At the rev-vdW-DF2 level, an ordered monolayer of the sulfonic acid C18H38O3S (R-SO3H → RSO3* + H*, R = octadecyl, H* on a surface anion) on pristine (010) surface of β-Ga2O3 (4.37 molecules per nm², 3 per cell) shows a number of gauche bonds in the tails of 0 per cell, a mean number of bonds to the surface of 1.33 per molecule and a mean bond length from the molecule's O to the surface's Ga of 1.97 Å.